Compound, Space group, System, Functional, Remark, Result
clean silicon (100) surface with p(2×2) dimer buckling, -, "band of the antisymmetric deformation of CH3 bonded to Si (6 modes per cell) at the reacting site after the step SiMe3Cl → SiMe3* + Cl*, 1.2 nm² surface cell", DFT (PBEsol), "not checked against measurements; the product may have lower forms; rough, from few k-points", "infrared intensity (per cell, summed over both in-plane directions) 58 km/mol"
CF2C(O)CC(CF)O adsorbed on Cu(111), -, -, r2SCAN+rVV10//rev-vdW-DF2, the same calculation in rev-vdW-DF2 missed its lab check, "formation energy (against H2O(g), CH4(g), HF(g) and H2(g)) 12.26 eV"
bare W(110) surface, -, "reaction WOCl4 → WOCl3* + Cl* at a full inhibitor layer of butanethiol (bound by BuSH → C4H9* + S* + ½ H2; 2.7 per nm²), less one molecule per cell,, surface cell area 1.48 nm²", optB88-vdW//r2SCAN+rVV10, not checked against measurements; an unconfirmed saddle, transition-state energy (relative to the separated reactants) -3.53 eV; activation barrier (from the adsorbed state) 0.03 eV
gas-phase DEA pathway of ZnF(OH) with ZnF⁻ as the ionic fragment and OH as the neutral fragment, -, -, PBE0-D3(BJ)//ωB97X-D3(BJ), not checked against measurements, thermochemical threshold energy at 0 K 2.09 eV
zinc-blende InP, -, "substitutional C impurity at the In site, q = 0, 1 unpaired e⁻, off-site C, n_def = 1 × 10²⁰ cm⁻³", r2SCAN + T-matrix and Boltzmann transport, this method missed its lab check; leaves out scattering by the defect's spin or reorientation, reduction of the lattice thermal conductivity at 300 K 67 %; added thermal resistivity at 300 K 31 m K/kW
α-cristobalite SiO₂(101) surface with 4.9 single silanol groups per nm², -, "C atom (in a molecule with no bond to the surface; bonded to 3 H and O; one of 3 alike) of intact adsorbed SiPh(OMe)3, 0.61 nm⁻² coverage", HSE06 ΔSCF on r2SCAN+rVV10 geometries, not checked against measurements, core-level C 1s binding-energy shift (relative to C bonded to 3 H and O in gaseous SiPh(OMe)3) 0.37 eV
S substituting for Ti at the metastable form of the coincidence interface of C54 TiSi2(001) with N-terminated TiN(111), -, "interfacial area of 1.38 nm² per solute, 7:19 surface-cell matching, rotated 4.2°, strains of -3.1% and -3.6% applied to TiN, a the shortest and c the longest lattice axis", DFT (r2SCAN), "not checked against measurements; an idealized interface, with no sites tried inside the TiN; the clean interface may be only metastable; the solute relaxes over 1 Å off that site", segregation energy from a substitutional site in bulk TiSi2 (negative if bound) (most stable site) -2.56 eV
the gas-phase dissociative electron attachment e⁻ + ReI2 → ReI⁻ + I, -, -, ωB97M-V//ωB97X-D3(BJ), not checked against measurements, thermochemical threshold energy at 0 K 1.24 eV
pristine Mo(110), -, "Al atom (in AlCl; bonded to Cl, and to 4 Mo of the surface) of reacted AlCl3 (split into AlCl (on Mo) and 2 × Cl (on Mo)), 0.89 nm⁻² coverage", r2SCAN on r2SCAN+rVV10 geometries, other products may be lower, "Bader charge of Al (ground state) 1.29 e; Bader charge of Al (with the core hole, counting its charge) 0.33 e; adsorbate's gain of Bader electrons with the core hole (which overstates the charge transfer) 1.83"
"GaN (wurtzite), Y content 8.33% of cation sites", -, "film orientation (0001), -2% biaxial strain, Ga₄₄Y₄N₄₈ simulation cell, one quasi-random structure", r2SCAN+rVV10, this method missed its lab check, optical permittivity perpendicular to c 5.47; optical permittivity along c 5.75
gas-phase ion-pair formation e⁻ + GaMe(vinyl) → Ga(vinyl)⁺ + CH3⁻ + e⁻, -, -, r2SCAN-D4//ωB97X-D3(BJ), not checked against measurements, thermochemical threshold energy at 0 K 9.29 eV
tetragonal ZrO₂ (P42/nmc) whose cation sites are 6.25% La and 3.12% Si and whose O sites are 1.56% vacant for charge compensation, -, "fully relaxed Zr₂₉La₂SiO₆₃ supercell, one special quasi-random structure", HSE06 on r2SCAN+rVV10 geometries, not checked against measurements, theoretical band gap (counting any defect levels) 5.61 eV
a-TiO₂ slab with 4.1 surface OH per nm², -, "reaction O-H* + Mo(NMe2)4 → O-Mo(NMe2)3* + HNMe2 (Mo(NMe2)4 = tetrakis(dimethylamido)molybdenum), 1.46 nm² slab cell, gas phase at 10 Pa", transition-state theory on HSE06-D3(BJ)//r2SCAN+rVV10, r2SCAN+rVV10 missed its lab check on sticking probabilities; a lower path may exist; one patch of a glass that a learned potential made, log10 of the reverse rate constant in s⁻¹ (250 °C) 5.4; log10 of the reaction probability per collision (250 °C) 0.0
gaseous Ir(allyl)(CO)3, -, name: (allyl)tricarbonyliridium, binary-encounter-Bethe (BEB) theory on Hartree-Fock orbitals with an ωB97M-V threshold, not checked against measurements; Hartree-Fock's electronic state may differ from DFT's, total electron-impact ionization cross section at 10 eV 0.327 Å²; total electron-impact ionization cross section at 12 eV 1.10 Å²; total electron-impact ionization cross section at 15 eV 2.72 Å²; total electron-impact ionization cross section at 20 eV 6.01 Å²; total electron-impact ionization cross section at 30 eV 12.3 Å²; total electron-impact ionization cross section at 50 eV 18.0 Å²
AlH(CH₃)₂Cl + RuCl₃ → Al(CH₃)₂Cl + RuHCl₃ reaction with all species adsorbed on Al-terminated RuAl(100), -, -, harmonic transition-state theory on RPBE//rev-vdW-DF2, "a bond is so stretched that an adsorbate may be little more than its pieces; the barrier may be far too high, as the path may not begin at the reactant's lowest pose", "log10 of the forward rate constant in s⁻¹ (200 °C, per site at unit coverages) 0.5; log10 of the forward rate constant in s⁻¹ (300 °C, per site at unit coverages) 2.4; log10 of the forward rate constant in s⁻¹ (400 °C, per site at unit coverages) 3.8"
W-substitutional In in freestanding ML 2H-WS₂, -, -, hybrid DFT (HSE06), -, most stable charge with Fermi level in mid gap 0.00 e; highest stable charge 1 e; lowest stable charge -1 e
Ni₅Al₃, "Cmmm, orthorhombic", "Al-on-Ni antisite defect, special position of multiplicity 4 and point symmetry ..2/m, b axis longer than a", RPBE + dilute-defect thermodynamics with r2SCAN vibrations, not checked against measurements, log10 of the equilibrium concentration per lattice site at 400 °C (stoichiometric crystal) -9.4; log10 of the equilibrium concentration per lattice site at 400 °C (0.2 at.% excess Al) -8.3; log10 of the equilibrium concentration per lattice site at 400 °C (0.2 at.% excess Ni) -10.5
bare Ru(0001), -, "C atom (in C2H6Al; bonded to 3 H and Al) of the adsorbed product of the step AlMe3 → AlMe2* + Me*, coverage 0.99 per nm²", RPBE ΔSCF on r2SCAN+rVV10 geometries, "its lab check passed, but had no case like this; the product may have lower forms", "core-level C 1s binding energy (from the Fermi level, calibrated to one measured line) 283.47 eV"
bare Mo(110) versus amorphous HfO2 with 6.7 OH per nm², -, "initial uptake of MoO2Cl2 with no inhibitor, precursor at 10 Pa", transition-state theory on optB88-vdW//r2SCAN+rVV10 (no better than guessing on published processes), "r2SCAN+rVV10 missed its lab check on sticking probabilities; first steps on ideal surfaces, not a film's selectivity; one patch of a glass that a learned potential made; this approach missed its lab check on selectivity; uptake on Mo(110) may be too high", log10 of the uptake rate on Mo(110) over that on HfO2 (250 °C) 0.0; log10 of the uptake rate on Mo(110) over that on HfO2 (400 °C) 0.0; log10 of the uptake rate on Mo(110) over that on HfO2 (550 °C) 0.1
cassiterite (SnO₂), -, "substitutional C impurity at the O site, q = +4, C relaxed into a vacancy–C_i-like complex, phonon–electron scattering omitted, n_def = 1 × 10^20 cm^-3", r2SCAN + T-matrix and Boltzmann transport, this method missed its lab check on dopants that give free carriers, mean phonon-defect scattering rate from the mass change alone (1.5 THz) 0.00079 ns⁻¹; mean phonon-defect scattering rate from the mass change alone (2 THz) 0.0023 ns⁻¹; mean phonon-defect scattering rate from the mass change alone (3 THz) 0.010 ns⁻¹; mean phonon-defect scattering rate from the mass change alone (4 THz) 0.048 ns⁻¹; mean phonon-defect scattering rate from the mass change alone (6 THz) 0.66 ns⁻¹; mean phonon-defect scattering rate from the mass change alone (8 THz) 12 ns⁻¹
splitting of CCHC(CHC)CHC* into co-products CCHCCHC* and CHC* on the (111) face of nickel, -, -, rev-vdW-DF2, this method missed its lab check, activation barrier from the adsorbed reactant 1.26 eV
gas-phase reaction SiH2Cl2 → SiH2Cl + Cl, -, -, a collision-limit estimate on r2SCAN-D4//PBE0-D3(BJ), not checked against measurements, log10 of an upper bound on the high-pressure rate constant in s⁻¹ (200 °C) -32.4; log10 of an upper bound on the high-pressure rate constant in s⁻¹ (300 °C) -23.8; log10 of an upper bound on the high-pressure rate constant in s⁻¹ (400 °C) -17.7
loss of Cl⁻ from CoCl₂Br on gas-phase electron attachment to leave neutral CoClBr, -, -, B2GP-PLYP-D3(BJ)//ωB97X-D3(BJ), not checked against measurements, thermochemical threshold energy at 0 K -1.79 eV
ligand redistribution SiHCl₃(g) + SiH₂Cl₂(g) → SiCl₄(g) + SiH₃Cl(g), -, -, CCSD(T)//ωB97X-D3(BJ), not checked against measurements, reaction enthalpy at 298 K 7.5 kJ/mol